According to PET-OMAD-S (machine-learned potential), Cd2Hg2SeTe3 (space group R3m) has an incompressibility of 42 GPa. According to DFT-LDA, a Sn atom occupying a Nb lattice site in NbW3Te8 (space group Pm, No. 6) (1-in-4 replacement) has an electronic density of states near the Fermi level (within about 0.4 eV) of 0.381 states/eV per atom. According to DFT (PBE), a Sn atom occupying an Al lattice site (next to 3 Rh) in CoRhAl6 (space group P-6m2, No. 187) (1-in-24 replacement) has an electronic density of states near the Fermi level (within about 0.4 eV) of 0.275 states/eV per atom. According to PBE+D3, an O atom occupying a Cl lattice site (site 2 of 4) in SbI3Cl8 (space group P-1, No. 2) (1-in-24 replacement) has a net spin magnetic moment per cell of 1.001 μB and a largest local magnetic moment (spin contribution) of 0.338 μB. According to revPBE, In4SbAs3 (space group P-43m, No. 215) (remark: doubtful) has a highest Γ-point phonon frequency of the simulation cell of 184.3 cm-1. At the r2SCAN+D3(BJ) level, a nanosheet of tolbachite (CuCl2) (2 monolayers) shows a cleavage energy E_cl of 0.23 J/m^2. At the DFT (PBEsol) level, the (0001) face of SnGe (space group P-6m2, No. 187) (hydrogen-terminated film, 14.4 Å thick) shows an electronic density of states near the Fermi level (within about 0.2 eV) of 0.028 states/eV per atom. At the r2SCAN+D4 level, Zn2C (space group P42/mnm, No. 136) shows an electronic density of states near the Fermi level (within about 0.2 eV) of 0.082 states/eV per atom. At the DFT (PBE) level, a thin (111)-oriented layer of Au (ca. 12 Å thick, outermost gold exchanged for platinum) shows an electronic density of states near the Fermi level (within about 0.2 eV) of 0.580 states/eV per atom. At the DFT (PBE) level, LiBaPdH3 (space group P63/mmc, No. 194) shows an electron effective mass m* of 0.41 m₀. At the DFT (r2SCAN) level, a neutral Ga vacancy (site 2 of 4) in ScGa2N3 (space group P3m1) (48-atom cell) shows a largest local magnetic moment (spin contribution) of 0.630 μB. At the DFT-LDA level, a nanosheet of WMoS4 (space group Cm, No. 8) (1 monolayer) shows an electron effective mass m* of 0.42 m₀. According to PET-OMat-S (machine-learned potential), the (11-20) face of wurtzite MgSe (space group P63mc, No. 186) (slab thickness = 10.5 Å) has a surface energy γ of 0.41 J/m^2. At the PET-OMat-S (machine-learned potential) level, In3GaS6 (space group R3) shows a VRH shear modulus G of 22.49 GPa, a modulus of elasticity (Hill average) of 61.08 GPa, a highest Γ-point phonon frequency of the simulation cell of 323.9 cm-1, an excess enthalpy over a mechanical mixture of R-3c In2S3 and R-3c Ga2S3 of 9.843 meV atom⁻¹, a Poisson's ratio ν_H in the Hill approximation of 0.358 and a speed of sound (longitudinal, polycrystalline) of 4.697 km/s. According to DFT (PBEsol), the (100) surface of GeSiO4 (space group P-421m) (6.5 Å film) has a mean NN distance of 1.772 Å, a geometric slab thickness excluding atomic radii of 6.242 Å and a shortest interatomic distance of 1.710 Å. At the PBE+D3(BJ) level, a neutral Se-on-Te antisite defect (site 2 of 2) in Pt3SSe3Te2 (space group P3m1, No. 156) (relative to the pure elements, supercell of 36 atoms) shows an E_form of -0.14 eV. At the DFT (PBEsol) level, Zn substituting for Al in wurtzite AlN (space group P63mc) (12.5% Zn) shows a net spin magnetic moment per cell of 0.977 μB and a largest local magnetic moment (spin contribution) of 0.109 μB. According to DFT (PBEsol), the (100) face of theta-Al2O3 (slab thickness = 11.5 Å) has an ionization potential of 6.96 eV. According to DFT (PBE), ScHf2C3 (space group P-3m1, No. 164) has an electronic density of states near the Fermi level (within about 0.4 eV) of 0.323 states/eV per atom. At the DFT (PBEsol) level, a nanosheet of TlGeF3 shows an ionization potential of 6.24 eV. At the DFT (r2SCAN) level, AgSbS3 (space group C2/m, No. 12) shows an average bond length from Sb to its 4 closest atoms of 2.375 Å. According to DFT-LDA, the (11-20) face of InBAs2 (space group R3m, No. 160) (slab thickness = 5.7 Å) has an ionization potential of 4.36 eV. According to rev-vdW-DF2, the (110) surface of rock-salt LaSe (space group Fm-3m) (8.5 Å film) has a work function φ of 2.84 eV. According to DFT (PBEsol), CdIn2 (space group C2/m) has a VRH shear modulus G of 4.10 GPa, a modulus of elasticity (Hill average) of 11.93 GPa, a Poisson's ratio ν_H in the Hill approximation of 0.454, a speed of sound (longitudinal, polycrystalline) of 2.493 km/s, an aggregate shear-wave velocity V_S of 0.724 km/s and a Θ_D (elastic) of 85.00 K. At the DFT (r2SCAN) level, Zr substituting for Y in YCuAsP (space group P4/nmm) (1 in 8) shows an electronic density of states near the Fermi level (within about 0.4 eV) of 0.166 states/eV per atom. According to DFT (PBEsol), the (100) face of VNbSe4 (space group Cmmm, No. 65) (slab thickness = 8.7 Å) has a mean NN distance of 2.427 Å, a geometric slab thickness excluding atomic radii of 8.372 Å and a shortest interatomic distance of 2.347 Å. At the DFT (PBEsol) level, the (001) face of WMo2 (space group Fmmm, No. 69) (slab thickness = 6.7 Å) shows a theoretical bandgap energy of 0.00 eV. According to MACE-MPA-0 (machine-learned potential), the neutral Mg vacancy in MgZn3S3Te (space group P3m1, No. 156) (relative to the pure elements, supercell of 32 atoms) has an E_form of 4.27 eV. At the DFT (PBEsol) level, the (11-20) face of MgZn2S3 (space group R3m, No. 160) (slab thickness = 3.8 Å) shows an electron affinity (EA) of 3.19 eV. At the DFT (PBEsol) level, simple cubic Ge shows an electronic density of states near the Fermi level (within about 0.4 eV) of 0.482 states/eV per atom, a VRH shear modulus G of 25.16 GPa, a modulus of elasticity (Hill average) of 68.24 GPa, an elastic constant C11 of 170.1 GPa, an elastic constant C12 of 33.44 GPa and an elastic constant C44 of 10.91 GPa. In experiments on Ge (Fd-3m), the shear modulus is 54.5 GPa (isotropic aggregate from single-crystal data) and the Young's modulus is 128 GPa. At the HSE06@PBE level, the (100) surface of α-PbO2-type GeO2 (space group Pbcn) (8.7 Å film) shows a theoretical bandgap energy of 3.41 eV. Measurements on bulk GeO2 (amorphous) find an optical gap of 5.6 eV (absorption edge, fused glass). According to PET-OMAD-S (machine-learned potential), Ga3Al3As5N (space group P31m) has an incompressibility of 78 GPa.